DFT results

Formula, Space group, Functional, Result
Ba3PdIn3, C2/m, r2SCAN, electronic density of states at the Fermi level N(E_F) 0.75 per eV per atom
InMn2Sc6, Immm, r2SCAN, "5p orbital population per In atom (occupied states) 3.0; indium 5p band centre (filled states only, Fermi level at zero) -1.91 eV"
C16H9ClO4, P-1, r²SCAN+rVV10 shifted to the HSE06 gap, n(0) 1.88; electronic part of the relative permittivity (ε_el) 3.52; n(589 nm) 1.96; optical anisotropy Δn in the long-wavelength limit 0.474; optical anisotropy Δn (589 nm) 0.577; Abbe value 14
Au2Br11Cs3, P2_1/c, r²SCAN+rVV10, mean Cs Bader volume 37.5 Å3; mean Au Bader volume 21.8 Å3; mean Br Bader volume 35.8 Å3